{"compound": "Pt6AuZn5", "space_group": "Immm", "method": "r2SCAN", "450 nm reflectance [%]": 52, "550 nm reflectance [%]": 57, "633 nm reflectance [%]": 59, "650 nm reflectance [%]": 59}
{"compound": "LaMgPd4", "space_group": "F-43m", "method": "r2SCAN", "450 nm reflectance [%]": 49, "550 nm reflectance [%]": 62, "633 nm reflectance [%]": 52, "650 nm reflectance [%]": 52}
{"compound": "Y4Ni2InSi4", "space_group": "C2/m", "method": "r2SCAN", "450 nm reflectance [%]": 47, "550 nm reflectance [%]": 51, "633 nm reflectance [%]": 52, "650 nm reflectance [%]": 52}
{"compound": "tetragonal FeAuAl₂ intermetallic", "space_group": "P4/mmm, no. 123", "method": "r2SCAN", "450 nm reflectance [%]": 49, "550 nm reflectance [%]": 48, "633 nm reflectance [%]": 56, "650 nm reflectance [%]": 55}